First-principles data

formula	system	method	Cu off-site displacement Δr [angstrom]
zinc-blende aluminum antimonide	copper-on-aluminum substitution (Cu_Al), charge -2	r²SCAN	0.01